Simulation summary

rev-vdW-DF2 gives a cluster of 3 tungsten atoms on the (101) face of α-cristobalite SiO₂ bearing 4.9 NH₂ groups per square nanometer (unreacted with the surface) (remark: the same calculation in r2SCAN+rVV10 missed its lab check; may include a change of the surface itself; rests on an intact structure that is metastable against reacting with the surface; the surface is metastable, as it has a lower form) an energy of the heaped or upright form less the flat-lying form of -0.73 eV.